{"formula": "Si dangling bond with mixed back-bonding (two O, one Si) near SiO2-covered Si(001), model 2", "case": "0.9 Å into the amorphous SiO2 from interface 1, total charge 0, reaction: Si-H + H2O → Si-OH + H2", "xc": "r2SCAN + transition-state theory with a kT/h prefactor", "remark": "one path at one site in one model; not checked against measurements", "log10 of the zero-point-corrected forward rate per second (at 125 °C)": -3.8, "log10 of the zero-point-corrected forward rate per second (at 400 °C)": 3.3}
{"formula": "SiO2 on the polar faces of 4H-SiC", "case": "O atom (bonded to 1 H at 0.96 Å and 1 Si at 1.60 Å with an angle of 120°; 3.9 Å from the defect's centre; 3.4 Å into the amorphous SiO2 from the interface at the Si face (0001) of 4H-SiC) at interstitial H (charge -1; 4.7 Å into the amorphous SiO2 from the interface at the C face (000-1) of 4H-SiC) in a stack", "xc": "r2SCAN ΔSCF on HSE06 geometries", "remark": "atoms' shifts narrowly missed their lab check; one small model of the interface", "core-level O 1s binding-energy shift (relative to the mean line inside the amorphous SiO2 without the defect) [eV]": -1.02}
{"formula": "a free-standing (11-20) film of 3 cation layers cut from wurtzite (P63mc) GaN", "case": "bare", "xc": "one-shot HSE06 on r2SCAN+rVV10 orbitals and geometries", "remark": "not checked against measurements; the k-mesh can miss a band edge", "electron affinity (from the bulk band edge, mean of both faces) [eV]": 3.25}
{"formula": "3C-SiC", "sg": "F-43m", "case": "W-for-Si substitution, ground-state configuration in each charge state", "xc": "DD-r2SCAN", "remark": "not checked against measurements", "transition level above valence band (+2/+1) [eV]": 1.21, "pressure coefficient of the transition level's height above the valence band (+2/+1) [meV/GPa]": 6, "pressure coefficient of the transition level's depth below the conduction band (+2/+1) [meV/GPa]": -8}
{"formula": "dissociation of an isolated RuF3(OH) molecule into RuF2(OH) and F⁻ upon capture of a free electron", "xc": "B2GP-PLYP-D3(BJ)//ωB97X-D3(BJ)", "remark": "not checked against measurements; a ground state's spin is unsure", "thermochemical threshold energy at 0 K [eV]": 0.11}
{"formula": "C2H4(ads) on PtSi(011) (b < a < c setting) with outermost Si layer", "xc": "rev-vdW-DF2", "shortest bond from adsorbate C to surface Si [Å]": 1.94, "C-H bond length within the adsorbate [Å]": 1.10, "C-C bond length within the adsorbate [Å]": 1.56}
{"formula": "non-crystalline Al2O3 layer over a non-crystalline InGaZnO4 underlayer", "case": "added F atom (bonded to 2 Al at 1.89 to 1.90 Å and 1 In at 2.40 Å; 0.7 Å into the amorphous Al2O3 from the interface) at an O vacancy with added 2 F (charge 0; 0.5 Å into the amorphous Al2O3 from the interface) in a stack", "xc": "r2SCAN ΔSCF on HSE06 geometries", "remark": "atoms' shifts narrowly missed their lab check; one small model of the interface; includes a wider rearrangement of the stack; atoms move off their sites", "core-level F 1s binding energy (from the valence band maximum of amorphous InGaZnO4, calibrated to one measured line) [eV]": 684.32}
{"formula": "aqueous conversion of [Zn(C2H7NO)2(H2O)2]²⁺ (octahedral, singlet, ligand bound by 2 alcohol OH and 2 amine N, protonated at coordinated alcohol O ×2) to [Zn(C2H7NO)2(H2O)3]²⁺ (octahedral, singlet, ligand bound by 1 alcohol OH and 2 amine N, protonated at alcohol O and coordinated alcohol O)", "case": "balanced by liquid water; ligand, in any protonation state: ethanolamine", "xc": "LC-ωPBE-D3(BJ)/SMD//B3LYP-D4 with no outer waters", "remark": "not checked against measurements", "standard Gibbs energy change at 25 °C [kJ/mol]": 22.2}
{"formula": "isolated Mg⁰–Os⁰ atom pair", "case": "zero of energy at infinitely separated atoms, lowest electronic state obtained", "xc": "scalar-relativistic LDA", "remark": "not checked against measurements; lacks spin-orbit coupling, which matters here", "interaction energy (0.9 Å apart) [eV]": 164.5, "interaction energy (1 Å apart) [eV]": 103.6, "interaction energy (1.1 Å apart) [eV]": 65.24, "interaction energy (1.2 Å apart) [eV]": 41.38, "interaction energy (1.3 Å apart) [eV]": 26.69, "interaction energy (1.4 Å apart) [eV]": 17.65}
{"formula": "CuAu-I GaAlAs2", "case": "interstitial C atom, atomically ordered alloy", "xc": "hybrid DFT (HSE06)", "remark": "a lower state may be missing; a charge may not be stable; this method missed its lab check", "transition level above valence band (0/-1) [eV]": 1.22, "transition level below conduction band (0/-1) [eV]": 0.62, "transition level above valence band (-1/-2) [eV]": 1.45, "transition level below conduction band (-1/-2) [eV]": 0.39}
{"formula": "free-standing α-Al2O3(10-10) slab (corundum, R-3c) with 12 cation layers", "case": "top and bottom surfaces each with 2 NH3 added per 62 Å², Miller indices of the 4.8 × 4.8 × 13.0 Å cell", "xc": "r2SCAN+rVV10", "remark": "not checked against measurements", "mean cation Bader charge in cation layer 1 (counted from the surface, mean of both faces) [e]": 2.48, "mean cation Bader charge in cation layer 2 (counted from the surface, mean of both faces) [e]": 2.51, "mean cation Bader charge in cation layer 3 (counted from the surface, mean of both faces) [e]": 2.52, "mean cation Bader charge in cation layer 4 (counted from the surface, mean of both faces) [e]": 2.52, "mean cation Bader charge in cation layer 5 (counted from the surface, mean of both faces) [e]": 2.52, "mean cation Bader charge in cation layer 6 (counted from the surface, mean of both faces) [e]": 2.52}
{"formula": "SiH4 in solid form", "case": "molecular crystal, space group P212121, 4 formula units per primitive cell, hypothetical packing copied from the Ge analogue", "xc": "r2SCAN-D4//rev-vdW-DF2", "remark": "the same calculation in rev-vdW-DF2 missed its lab check on differences between like compounds; melting and decomposition are ignored; the crystal has an imaginary mode", "log10 of the vapor pressure in Pa (-175 °C)": 3.5, "log10 of the vapor pressure in Pa (-125 °C)": 6.2, "log10 of the vapor pressure in Pa (25 °C)": 8.6, "sublimation temperature at a vapor pressure of 1 Torr [K]": 84}
{"formula": "hydroxylated (-111) surface of monoclinic HfO2 with 2.3 terminal and 2.3 bridging OH groups per nm²", "case": "C atom (bonded to H and 2 C; one of 5 alike) of intact adsorbed benzaldehyde, adsorbed at an areal density of 0.76/nm²", "xc": "r2SCAN+rVV10", "bond length C-H [Å]": 1.08, "bond length C-C [Å]": 1.39, "height above the adsorbate-free surface's top heavy atom [Å]": 2.8}
{"formula": "adsorbate-free Cu (111) facet", "case": "surface Cu atom (bonded to 9 Cu, and to I and Zr of the adsorbate; 0.1 Å above the adsorbate-free surface's top heavy atom; one of 2 alike) beside intact adsorbed ZrI4, adsorbed at an areal density of 1.14/nm²", "xc": "PBEsol ΔSCF on r2SCAN+rVV10 geometries", "remark": "its lab check passed, but had no case like this", "core-level Cu 2p3/2 binding energy (from the Fermi level, calibrated to one measured line) [eV]": 932.75, "core-level Cu 2p3/2 binding-energy shift (relative to the substrate's own line) [eV]": -0.06}
{"formula": "cubic Ir3Sn7", "sg": "Im-3m", "case": "at the r2SCAN equilibrium geometry", "xc": "LAK + Boltzmann transport with a constant mean free path", "remark": "the same calculation in r2SCAN missed its lab check; its Fermi surface is small, so slight doping could change this greatly", "apparent carrier density from the size of the mean Hall coefficient at 295 K [×10²² cm⁻³]": 0.00992, "Hall mobility at 295 K per nm of mean free path [cm²/(V s)]": 12.4}
{"formula": "amorphous In-Ga-Zn-O (In:Ga:Zn = 1:2:1)", "case": "O atom (bonded to 3 In and 1 Zn at 2.10 to 2.20 Å), quenched sample no. 3, free of defects", "xc": "DFT (r2SCAN)", "remark": "such values missed their lab check; a learned potential made the glass", "quadrupole coupling C_Q of ¹⁷O [MHz]": -2.94, "field-gradient asymmetry η": 0.14}